Simulation summary

| crystal | symmetry | case | measured | functional | E_f [eV per atom] |
|---|---|---|---|---|---|
| NaPt2Cu3 | P6/mmm, #191 | - | - | DFT (r2SCAN) | -0.1 |
| Yb4Bi3 | I-43d, #220 | spin polarisation off | - | r²SCAN+rVV10 | -1.1 |
| Cs2NaAsO4 | P21/m, #11 | - | - | DFT (PBE) | -1.7 |
| CeN | Fm-3m | - | formation enthalpy -326 kJ/mol, or -1.69 eV/atom (rock salt) | DFT (PBEsol) | -1.6 |
| Na2C2 | Pnma | - | Na2C2 (I41/acd): formation enthalpy 4.1 kcal/mol | DFT (r2SCAN) | 0.1 |
| NiMnO3 | Pm-3m, #221 | - | - | DFT (r2SCAN) | -0.9 |
| Ag3Co2F7 | C2/m, #12 | - | - | r²SCAN+U | -1.7 |
| Na4Fe3F12 | P1 | - | - | r²SCAN+U | -2.8 |
| alpha-GaGeTe | - | - | - | r²SCANh | -0.3 |
| LiHf2AsS3 | P-1 | no spin | - | DFT (r2SCAN) | -1.5 |
| Ni2ZrSnS6 | R3 | - | - | DFT (r2SCAN) | -0.8 |
| Zn2BeCrN4 | I-4 | - | - | DFT (r2SCAN) | -0.5 |